First-principles data

SrCaCdAs2 [Cmc21] by r²SCAN+rVV10 → computed bandgap 1.15 eV
RbYbP4O12 [P2_1/c] by r2SCAN meta-GGA → nearest-neighbour P–O distance 1.48 Å, nearest-neighbour Yb–O distance 2.26 Å, nearest-neighbour Rb–O distance 2.91 Å